{"compound": "Si dangling bond (backed by two Ge and one O) with added OH near the interface of HfO2/SiO2 on Si0.75Ge0.25(001) strained to Si", "system": "0.4 Å into the Si0.75Ge0.25 from interface 4, the lower (001) face of Si0.75Ge0.25 against SiO2", "method": "r2SCAN", "remark": "one site in one model; the site was built around H, so may be tight; a lower structure may be missing; not checked against measurements", "passivation reaction energy (negative if exothermic) exchanging atoms with O2 molecules and H2 molecules (Fermi level at mid-gap of Si0.75Ge0.25) [eV]": -4.84, "passivation reaction energy (negative if exothermic) from H2O, releasing 1/2 H2 (Fermi level at mid-gap of Si0.75Ge0.25) [eV]": -2.35}
{"compound": "Si dangling bond (backed by three O) with added OH near the interface of SiO2 on the polar faces of 4H-SiC", "system": "4.6 Å into the amorphous SiO2 from interface 1, the Si face, (0001), of 4H-SiC against SiO2", "method": "HSE06", "remark": "one site in one model; the site was built around H, so may be tight; a lower structure may be missing; not checked against measurements", "passivation reaction energy (negative if exothermic) exchanging atoms with O2 molecules and H2 molecules (Fermi level at mid-gap of 4H-SiC) [eV]": -4.98, "passivation reaction energy (negative if exothermic) from H2O, releasing 1/2 H2 (Fermi level at mid-gap of 4H-SiC) [eV]": -2.36}